Calculated properties

Calculations on Ia-3 Dy2O3(110) on P-4m2 InGaSb2(112) [zincblende (110)] with r²SCAN+rVV10 with HSE06 band edges (remark: 4f levels left out) yield a valence band offset ΔE_v (positive if lower in InGaSb2) of -2.79 eV and a conduction band offset ΔE_c (positive if lower in InGaSb2) of 2.59 eV.

Calculations on the AlP(110)/Ca3SiO(100) interface with r²SCAN+rVV10 with HSE06 band edges yield a valence band offset ΔE_v (positive if lower in Ca3SiO) of -1.79 eV and a conduction band offset ΔE_c (positive if lower in Ca3SiO) of -0.08 eV.

With r²SCAN+rVV10 with HSE06 band edges, we obtain for the ScAlN2(100) [wurtzite (11-20)]/HgCdTe2(100) [zincblende (110)] interface a valence band offset ΔE_v (positive if lower in HgCdTe2) of -0.65 eV and a conduction band offset ΔE_c (positive if lower in HgCdTe2) of 3.12 eV.

With r²SCAN+rVV10 with HSE06 band edges, we obtain for the LaCuOS(001)/ScPtSb(100) interface a valence band offset ΔE_v (positive if lower in ScPtSb) of -1.23 eV and a conduction band offset ΔE_c (positive if lower in ScPtSb) of 0.85 eV.

Calculations on the AlInAs2(112) [zincblende (110)]/AlGaAs2(112) [zincblende (110)] interface, fit 2 with r²SCAN+rVV10 (remark: not checked against measurements) yield a valence band offset ΔE_v (positive if lower in AlGaAs2) of 0.12 eV and a conduction band offset ΔE_c (positive if lower in AlGaAs2) of -0.12 eV.

Calculations on the MgGeAs2(001)/SmSF(001) interface with r²SCAN+rVV10 with HSE06 band edges (remark: 4f levels left out) yield a valence band offset ΔE_v (positive if lower in SmSF) of 1.97 eV and a conduction band offset ΔE_c (positive if lower in SmSF) of 1.44 eV.

With r²SCAN+rVV10 with HSE06 band edges, we obtain for the MoO3(100)/Ga2Te5(101) interface a valence band offset ΔE_v (positive if lower in Ga2Te5) of -3.19 eV and a conduction band offset ΔE_c (positive if lower in Ga2Te5) of -1.49 eV.

With r²SCAN+rVV10 with HSE06 band edges, we obtain for the CdP2(100)/PrOBr(001) interface (remark: 4f levels left out) a valence band offset ΔE_v (positive if lower in PrOBr) of 3.13 eV and a conduction band offset ΔE_c (positive if lower in PrOBr) of -0.13 eV.

With r²SCAN+rVV10 with HSE06 band edges, we obtain for P-6m2 GaSe(0001) on R3m MoS2(0001) a valence band offset ΔE_v (positive if lower in MoS2) of 0.28 eV and a conduction band offset ΔE_c (positive if lower in MoS2) of 0.65 eV.

Calculations on I-42d AgAlSe2(110) on I-42d MgGeAs2(110) with r²SCAN+rVV10 with dielectric-dependent hybrid r²SCAN band edges (remark: not checked against measurements) yield a valence band offset ΔE_v (positive if lower in MgGeAs2) of -0.93 eV and a conduction band offset ΔE_c (positive if lower in MgGeAs2) of 0.17 eV.

With HSE06, we obtain for the MgSiAs2(001)/CdSnP2(100) interface (remark: not checked against measurements) a valence band offset ΔE_v (positive if lower in CdSnP2) of 0.05 eV and a conduction band offset ΔE_c (positive if lower in CdSnP2) of 0.60 eV.

With r²SCAN+rVV10 with HSE06 band edges, we obtain for the Rb2PtC2(11-20)/SiC2N4(111) interface a valence band offset ΔE_v (positive if lower in SiC2N4) of 2.32 eV and a conduction band offset ΔE_c (positive if lower in SiC2N4) of -1.76 eV.

With r²SCAN+rVV10 with HSE06 band edges, we obtain for the YNiSb(110)/cubic GaN(110) interface a valence band offset ΔE_v (positive if lower in GaN) of 2.00 eV and a conduction band offset ΔE_c (positive if lower in GaN) of -0.61 eV.

With r²SCAN+rVV10, we obtain for the AgInS2(110)/CdSnP2(110) interface (remark: not checked against measurements) a valence band offset ΔE_v (positive if lower in CdSnP2) of -0.28 eV and a conduction band offset ΔE_c (positive if lower in CdSnP2) of -0.32 eV.

Calculations on the CdCN2(01-12)/LaBr3(10-11) interface with r²SCAN+rVV10 with HSE06 band edges yield a valence band offset ΔE_v (positive if lower in LaBr3) of 1.18 eV and a conduction band offset ΔE_c (positive if lower in LaBr3) of 0.37 eV.

With r²SCAN+rVV10 with HSE06 band edges, we obtain for Pmc21 InGaN2(010) [wurtzite (10-10)] on C2/c SnNb2O6(100) a valence band offset ΔE_v (positive if lower in SnNb2O6) of 0.10 eV and a conduction band offset ΔE_c (positive if lower in SnNb2O6) of -0.79 eV.

Calculations on the Cu2HgSiTe4(001)/Ba2PbO4(001) interface with r²SCAN+rVV10 with HSE06 band edges yield a valence band offset ΔE_v (positive if lower in Ba2PbO4) of 1.79 eV and a conduction band offset ΔE_c (positive if lower in Ba2PbO4) of 0.08 eV.

With r²SCAN+rVV10 with HSE06 band edges, we obtain for Fm-3m Mg2Si(111) on R3m InGaZnO4(11-20) a valence band offset ΔE_v (positive if lower in InGaZnO4) of 2.88 eV and a conduction band offset ΔE_c (positive if lower in InGaZnO4) of 0.43 eV.

Calculations on the ZrCl2(0001)/Sm2O2Te(101) interface with r²SCAN+rVV10 with HSE06 band edges (remark: 4f levels left out) yield a valence band offset ΔE_v (positive if lower in Sm2O2Te) of -0.76 eV and a conduction band offset ΔE_c (positive if lower in Sm2O2Te) of -1.41 eV.

With r²SCAN+rVV10 with HSE06 band edges, we obtain for P41212 SiO2(101) on R-3 ZnPtF6(01-12) a valence band offset ΔE_v (positive if lower in ZnPtF6) of 0.11 eV and a conduction band offset ΔE_c (positive if lower in ZnPtF6) of 3.40 eV.

With r²SCAN+rVV10 with HSE06 band edges, we obtain for R3m MoS2(0001) on F-43m GaSb(111)A a valence band offset ΔE_v (positive if lower in GaSb) of -0.90 eV and a conduction band offset ΔE_c (positive if lower in GaSb) of -0.11 eV.

With r²SCAN+rVV10 with HSE06 band edges, we obtain for the CrI3(0001)/BaSiF6(11-20) interface a valence band offset ΔE_v (positive if lower in BaSiF6) of 4.35 eV and a conduction band offset ΔE_c (positive if lower in BaSiF6) of -4.49 eV.

When the interface of GaAs with AlAs is measured, the valence band offset is 0.45 eV (in size, film, (100) face, epitaxial heterostructure, from AlxGa1-xAs/GaAs studies). Calculations on the AlAs(100)/GaAs(100) interface, fit 2 with r²SCAN+rVV10 with dielectric-dependent hybrid r²SCAN band edges yield a valence band offset ΔE_v (positive if lower in GaAs) of -0.64 eV.

Calculations on the CdZnTe2(100) [zincblende (110)]/YScO3(100) interface with r²SCAN+rVV10 with HSE06 band edges yield a valence band offset ΔE_v (positive if lower in YScO3) of 2.48 eV and a conduction band offset ΔE_c (positive if lower in YScO3) of -2.30 eV.